HSE06 hybrid DFT predicts that ordered AlIn$_{0.5}$Ga$_{0.5}$O$_3$ (R3) (remark: doubtful: it includes the strain energy of another functional's geometry) has an In$_3$GaO$_6$–Al$_3$GaO$_6$ mixing energy (R3 endmembers as reference) of 36.42 meV/atom.